Calculated properties

| crystal | system | functional | remark | result |
|---|---|---|---|---|
| bilayer of HfSSe (S-Hf-Se from the bottom) on GaSe in AbbA AbC stacking | bottom-up stacking notation, uppercase anions, strained into a commensurate 1×1 cell | DFT-LDA | not checked against measurements | energy relative to AbbA BcA stacking 59.06 meV per unit cell; interlayer spacing between the facing atomic planes 3.563 Å; electrostatic potential step (vacuum above minus below) -237.2 mV |
| the gas-phase silylation ZrCl4 + SiH2Cl2 → Zr(SiHCl2)Cl3 + HCl | - | ωB97X-D3(BJ) | an atom bridges the metal and another atom in the product | Zr-Si distance (new bond in the first product) 2.64 Å; Zr-Si Mayer bond order (new bond in the first product) 0.79; Hirshfeld charge on the Zr in the first product 0.49 e |
| a-HfO2-coated a-InGaZnO4 | O atom (bonded to 1 Ga at 1.91 Å, 2 Zn at 2.02 to 2.16 Å and 1 Sn at 2.15 Å; bonded to the added Sn; 1.7 Å into the amorphous InGaZnO4 from the interface) at Sn on Ga's site (charge +1; 3.3 Å into the amorphous InGaZnO4 from the interface) in a stack | HSE06 ΔSCF | atoms' shifts narrowly missed their lab check; one small model of the interface; includes a wider rearrangement of the stack | core-level O 1s binding-energy shift (relative to the mean line inside the amorphous InGaZnO4 without the defect) 0.32 eV |
| gaseous FeCpCl | name: chloro(cyclopentadienyl)iron | G0W0@ωB97X-D3(BJ)//ωB97X-D3(BJ) | not checked against measurements | binding energy of occupied level 13 (counted from the highest, with levels of like energy grouped) 14.1 eV; binding energy of occupied level 14 (counted from the highest, with levels of like energy grouped) 14.4 eV; binding energy of occupied level 15 (counted from the highest, with levels of like energy grouped) 14.4 eV; binding energy of occupied level 16 (counted from the highest, with levels of like energy grouped) 14.5 eV; binding energy of occupied level 17 (counted from the highest, with levels of like energy grouped) 18.1 eV; binding energy of occupied level 18 (counted from the highest, with levels of like energy grouped) 18.2 eV |